HSE06 gives SrAg4P2 (space group R-3m) a bulk modulus of 68 GPa.
optPBE-vdW gives Ag2ScBO4 (space group I-4) a volume of 12.5 Å³ per atom.
r²SCAN gives La2Y2O4TeSe (space group Amm2) ((001) biaxial strain, ε = -2%) a lattice constant a of 5.509 Å, a lattice constant b of 5.509 Å, a lattice constant c of 12.84 Å, a density of 6.189 g/cm³, a mean distance to the nearest neighbour of 2.485 Å and a shortest distance from Y to its first shell of neighbours of 2.228 Å.
HSE06 predicts that SrCaMg4Si2Sn2 (space group Amm2) has a formation energy of -0.36 eV per atom.
r²SCAN gives HfZr2N (space group C2) (uniaxial strain ε = -1% along [100]) a longest distance from Hf to its first shell of neighbours of 2.237 Å and a mean transverse strain of 0.308 %.
r2SCAN+rVV10 predicts that Mg3PtZn3Ge2 (space group P-62m) has a volume of 17.0 Å³ per atom.
PET-OMAD-S (machine-learned potential) gives Al3As2Sb (space group Cmc21) a formation energy of -0.31 eV per atom.
HSE06 gives MnCo2Ge (space group Fm-3m) (at 7.5 GPa) a volume of 11.2 Å³ per atom.